DFT results

When Ba1 Hf1 O9 Si3 (space group P-6c2) is calculated with r2SCAN meta-GGA, the shear elastic modulus is 54 GPa and the tensile modulus is 139 GPa.
When Sc$_8$Te (space group I4/mmm, tetragonal) is calculated with r2SCAN+rVV10, the shear elastic modulus is 25 GPa and the tensile modulus is 66 GPa.
We ran r2SCAN meta-GGA on Ca$_3$Si$_2$P$_4$ (space group P2$_1$/c, monoclinic) and found that its shear elastic modulus is 45 GPa and its tensile modulus is 109 GPa.
We ran r2SCAN+rVV10 on Pd (space group Fm-3m) and found that its shear elastic modulus is 62 GPa and its tensile modulus is 169 GPa. Measurements on Pd (Fm-3m) find a shear modulus of 44.1 GPa (polycrystal, 293 K) and a Young's modulus of 121 GPa (fcc, 293 K, dynamic).